{"formula": "ordered Ga0.5Al0.5N", "sg": "Pmc2_1", "xc": "r²SCAN", "volume [Å³ per atom]": 10.9}
{"formula": "AgTe5", "sg": "Cmcm", "xc": "r2SCAN+rVV10", "volume [Å³ per atom]": 29.5}
{"formula": "DyRh2Ge2", "sg": "I4/mmm", "xc": "r²SCAN", "volume [Å³ per atom]": 17.3}
{"formula": "ordered K0.5Na0.5S", "sg": "P-62m", "xc": "r2SCAN+rVV10", "volume [Å³ per atom]": 26.1}
{"formula": "Gd2SiO5", "sg": "Pnma", "xc": "r²SCAN", "volume [Å³ per atom]": 12.9}
{"formula": "Au2GeSe2S", "sg": "Cmc2_1", "xc": "HSE06+D3", "volume [Å³ per atom]": 22.8}
{"formula": "Pb11CdSn4Te16", "sg": "Cm", "xc": "HSEsol", "volume [Å³ per atom]": 32.4}
{"formula": "Cu24Al7Si", "sg": "Imm2", "xc": "r²SCAN", "volume [Å³ per atom]": 12.0}